BN (Fmm2) by rev-vdW-DF2 => density 2.303 g/cm³, mean distance to the nearest neighbour 1.449 Å, lattice constant a 2.512 Å, lattice constant b 6.558 Å, lattice constant c 4.344 Å, shortest distance from B to another atom 1.449 Å; vs experiment: BN (zincblende, F-43m): density = 3.45 g/cm³ (298 K)